Computed values

Within DFT-PBE, ZnSiN₂ [R3m] ((0001)-plane biaxial strain: -0.8%) is found to have a volume of 10.7 Å³/atom.
Within LAK, TaSiC₂ [P3m1] (ordered P3m1 structure with 12% unlike-atom pairs) (remark: doubtful: it includes the strain energy of another functional's geometry) is found to have a relative energy taking the P3m1 atomic ordering with 25% unlike-species pairs as zero of -37.45 meV atom⁻¹.